With phonons at Γ and the response to a field (r2SCAN+rVV10), we obtain for perovskite barium stannate a static relative permittivity supplied to AMSET of 17.6 and an effective polar optical phonon energy of 57 meV.

With HSE06, we obtain for Ca2Sn3O8 (space group C2/m) a calculated E_g (direct) of 4.65 eV, a density ρ of 5.21 g/cm³ and an energy above the convex hull of competing phases of -3 meV per atom.